brown-phase BaLa2CuO5: calculated and measured properties

Net moment: calculated: PBE 0.111 μB/atom | expt.: 0.95 μB (saturation moment per atom, La 422-phase, tetragonal P4/mbm, per Cu atom)